Simulation summary

Crystal; Space group; System; Theory; Computed bandgap energy [eV]
orthorhombic NiIrMnTa; #47; cell parameters taken from VMnIrNi; PBEsol; 0.00
cubic Mn2WNb; #221; -; r2SCAN; 0.00